DFT results

* tetragonal U₃Si: vdW-DF-cx lattice constant a 5.942 Å, lattice constant c 8.474 Å; vs experimental value: a = 6.033, c = 8.691 Å (tetragonal, X-ray diffraction)
* BaEu2ZnO5 (Pnma): DFT-r2SCAN cohesive energy 5.21 eV per atom